compound	space group	system	theory	near-Fermi-level density of states (DOS, window half-width ≈ 0.4 eV) [states/eV per atom]
Mg2Ga9Al	P4/mmm	neutral Ga vacancy (site 1 of 4), 24-atom cell	vdW-DF2	0.394